Simulation summary

1. CO2 in P42/mnm, tetragonal, at p = 2 GPa: rev-vdW-DF2 calculated minimum direct energy gap 7.074 eV
2. Ca3Ga2O6 in I4/mmm, tetragonal, under uniaxial strain of +1% in the [100] direction: GW (G0W0@PBE) calculated minimum direct energy gap 3.976 eV, median optical transition energy 10.22 eV